r2SCAN+U predicts that V2ScNiLiO8 in Cm has a maximum local moment m_max of 1.69 μ_B, a magnetization of 0.00 T and an energy advantage of parallel spin alignment over the best alternative arrangement of -1 meV per magnetic atom.

HSEsol gives Zn2CaP2 in P-3m1 a ΔE_f of -0.81 eV per atom.

r²SCAN gives Be4K3As4 in P-6m2 a shear modulus of elasticity of 17 GPa and a tensile modulus of 44 GPa.

r²SCAN predicts that Tl2Mn3Se4 in C2/m has a mean atomic volume of 26.2 Å³ per atom.

r2SCAN+U gives VOF (vanadium(III) oxyfluoride) in Cm a net spin moment of 0.67 μ_B/atom.

GGA-PBE predicts that YSbB2O6 in P-1 (no spin) has a mean atomic volume of 12.5 Å³ per atom.

self-consistent phonons (a learned potential corrected by PBEsol, on DFT's structure as the potential relaxed it when warm) predicts that K2NiF4-type HfSr2O4 (temperature: 300) has a static frequency of the softest superlattice mode at 300 K from SCPH using an interatomic potential corrected to PBEsol of -51 cm^-1, a static SCPH frequency of the lowest cell-doubling mode at 300 K with a PBEsol-corrected potential of -51 cm^-1, a lowest optical phonon frequency at Γ in the static limit at 300 K from SCPH with a PBEsol-corrected interatomic potential of 91 cm^-1, a degree of anharmonicity at 300 K with zero-point vibrations included, from SCPH using a PBEsol-corrected machine-learning potential of 0.39, an atomic volume at 300 K from SCPH with a PBEsol-corrected machine-learning potential of 15.19 Å³ per atom and an onset temperature of dynamic stability by SCPH using a PBEsol-corrected machine-learning potential of 1160 K.

HSE gives Sr4SiI4 in C2/m a calculated band-gap energy of 0.96 eV.

r²SCAN gives U5C2S2 in R-3m a weight gain in the first step of iron uptake of 37.1 %.

r2SCAN+U predicts that Mn2LiNaO6 in C2/c has a density of 3.27 g/cm3 and an energy above the convex hull of competing phases of 242 meV/atom.

r²SCAN gives Ru5Ta2B4 in Pbam a density of 11.97 g/cm3, an energy above the convex hull of competing phases of 69 meV/atom, a cohesive energy of the solid of 7.01 eV per atom and a DOS at the Fermi level of 0.48 per eV per atom.

r²SCAN predicts that Gd5Na2Rb3O10 in P-1 has a mean atomic volume of 16.8 Å³ per atom.

r²SCAN predicts that CrFeCoS4 in P4_122 has a calculated band-gap energy of 0.00 eV.

r2SCAN+U gives CoCsF4 in P4/nmm a density of 4.58 g/cm3 and an energy above the convex hull of competing phases of -40 meV/atom.

r²SCAN predicts that Ti2Mg2Li3B2 in P-6m2 has a density of 2.09 g/cm3, an energy above the convex hull of competing phases of 68 meV/atom, a cohesive energy of the solid of 3.67 eV per atom and a DOS at the Fermi level of 0.43 per eV per atom.

r2SCAN+U gives Cu3CrF12 in R-3 a maximum local moment m_max of 2.10 μ_B and a magnetization of 0.00 T.